First-principles data

r²SCAN run on Lu2Se [P63/mmc] finished: ρ = 9.28 g/cm³, formation energy ΔEcp relative to the most competing phases = 31 meV atom⁻¹, cohesive energy = 4.90 eV per atom, DOS at the Fermi level = 0.62 per eV per atom
r²SCAN run on A15 Mo3Al [Pm-3n] finished: ρ = 8.64 g/cm³, formation energy ΔEcp relative to the most competing phases = -128 meV atom⁻¹, cohesive energy = 5.38 eV per atom, DOS at the Fermi level = 0.43 per eV per atom [experimental value: density 8.619 g/cm³ (X-ray)]
r²SCAN run on ZnMg2As2 [P3m1] finished: ρ = 4.38 g/cm³, formation energy ΔEcp relative to the most competing phases = 9 meV atom⁻¹, cohesive energy = 2.73 eV per atom
r²SCAN run on Zn2SnS4 [I-42m] finished: ρ = 3.97 g/cm³, formation energy ΔEcp relative to the most competing phases = 42 meV atom⁻¹, cohesive energy = 3.30 eV per atom
r²SCAN run on Pt6Cu5Ge [Cmmm] finished: ρ = 15.85 g/cm³, formation energy ΔEcp relative to the most competing phases = -10 meV atom⁻¹, cohesive energy = 5.04 eV per atom, DOS at the Fermi level = 0.36 per eV per atom
r²SCAN run on GaInAg2Te4 [I-4] finished: ρ = 5.84 g/cm³, formation energy ΔEcp relative to the most competing phases = 2 meV atom⁻¹, cohesive energy = 2.86 eV per atom
r²SCAN run on Mn6UGe6 [Immm] finished: ρ = 8.67 g/cm³, formation energy ΔEcp relative to the most competing phases = 53 meV atom⁻¹, cohesive energy = 3.90 eV per atom, DOS at the Fermi level = 0.61 per eV per atom
r²SCAN run on TbCr2Si2C [P4/mmm] finished: ρ = 6.58 g/cm³, formation energy ΔEcp relative to the most competing phases = -14 meV atom⁻¹, DOS at the Fermi level = 0.43 per eV per atom
r²SCAN run on CrSc2C3 [Pbam] finished: ρ = 4.42 g/cm³, formation energy ΔEcp relative to the most competing phases = 14 meV atom⁻¹, cohesive energy = 6.21 eV per atom, DOS at the Fermi level = 0.34 per eV per atom
r²SCAN run on Sn2Nb [Fddd] finished: ρ = 8.12 g/cm³, formation energy ΔEcp relative to the most competing phases = -2 meV atom⁻¹, cohesive energy = 4.43 eV per atom, DOS at the Fermi level = 0.54 per eV per atom [experimental value: density 8.08 g/cm³]
r²SCAN run on Ga6Fe6Sc [Immm] finished: ρ = 7.37 g/cm³, formation energy ΔEcp relative to the most competing phases = -24 meV atom⁻¹, cohesive energy = 4.05 eV per atom, DOS at the Fermi level = 0.40 per eV per atom
r²SCAN run on ScMg2O3 [Immm] finished: ρ = 3.89 g/cm³, formation energy ΔEcp relative to the most competing phases = 222 meV atom⁻¹, cohesive energy = 5.53 eV per atom, DOS at the Fermi level = 0.18 per eV per atom